First-principles data

| Formula | Case | Method | Remark | Calculated bandgap (counting any defect levels) [eV] |
|---|---|---|---|---|
| (Mg, Ti) co-doped layered hexagonal AlN with 16.7% Mg and 16.7% Ti on the cation sites, layers held flat | clamped to the wurtzite phase's (0001) plane at +2% biaxial strain, one quasi-random Al32Mg8Ti8N48 cell | HSE06 on r2SCAN+rVV10 geometries | this method missed its lab check | 1.5 |
| wz-AlN containing Mg and Zr at overall cation-site fractions of 12.5% and 12.5%, with the dopants filling consecutive (0001) cation layers in turn | stress-free, Al36Mg6Zr6N48 cell | HSE06 on r2SCAN+rVV10 geometries | this method missed its lab check | 3.2 |